{"formula": "ZnSiO3", "sg": "R32", "case": "neutral O vacancy (2-fold site), 40-atom cell, from the pure elements", "xc": "SevenNet-0 (machine-learned potential)", "defect formation energy [eV]": 5.2}
{"formula": "CuCoCl3I", "sg": "No. 1", "xc": "MACE-MPA-0 (machine-learned potential)", "shear modulus (Hill average) [GPa]": 3.97, "Young's modulus (Hill average) [GPa]": 9.68, "Poisson's ratio (Hill average)": 0.219, "longitudinal speed of sound in a polycrystal [km/s]": 1.889, "transverse speed of sound in a polycrystal [km/s]": 1.133, "elastic Debye temperature [K]": 117.8}